First-principles data

cubic SrTiO3 (Pm-3m) with F at 1.23% of the O positions and a dopant density of 6.2 × 10²⁰ /cm³, neutral dopants on a regular lattice, r2SCAN cell of the dopant-free crystal, SOC off
functional: LAK on r²SCAN geometries
remark: not checked against measurements; forms that distort the whole host were lower
root-mean-square matrix element for electron scattering by dopants, multiplied by the cell volume, at wavevector transfer 0.54 Å⁻¹ and 0.04 eV from the band edge: 6 eV Å³

anatase TiO2:Hf (I41/amd) with Hf_Ti on 3.12% of Ti sites, 9.1×10²⁰ cm⁻³, neutral dopants on a regular lattice, r2SCAN cell of the dopant-free crystal, SOC off
functional: TASK on r²SCAN geometries
remark: not checked against measurements
root-mean-square matrix element for electron scattering by dopants, multiplied by the cell volume, at wavevector transfer 0.66 Å⁻¹ and 0.12 eV from the band edge: 40 eV Å³